Q: What does PBE0-D3(BJ)//ωB97X-D3(BJ) give for the gas-phase dissociation ZrCpMe2 → ZrMe2 + Cp (remark: not checked against measurements; a ground state's spin is unsure)?
A: The bond cleavage energy at 0 K is 4.44 eV.

Task: estimate the r2SCAN-D4//ωB97X-D3(BJ) result for the reaction WF2Cl2(g) → WFCl2(g) + F(g) (remark: not checked against measurements).
Answer: bond cleavage energy at 0 K 5.16 eV

Task: estimate the PBE0-D3(BJ)//ωB97X-D3(BJ) result for the gas-phase dissociation GeH(NMe2) → Ge(NMe2) + H (remark: not checked against measurements).
Answer: bond cleavage energy at 0 K 2.83 eV

Q: What does ωB97M-V//ωB97X-D3(BJ) give for the gas-phase dissociation TaCl(OMe) → Ta(OMe) + Cl (remark: not checked against measurements; a ground state's spin is unsure; spin-contaminated)?
A: The bond cleavage energy at 0 K is 5.42 eV.